Computed values

- Ta2Nb2CN2 (space group Pmm2), 2 + 2 superlattice: PBEsol mean separation ⟨d⟩ between tantalum and its 4 closest neighbors 2.176 Å
- TaWSi₂C₄ (space group P222₁), m/n superlattice, m = 2, n = 2: PBEsol mean separation ⟨d⟩ between tantalum and its 4 closest neighbors 2.083 Å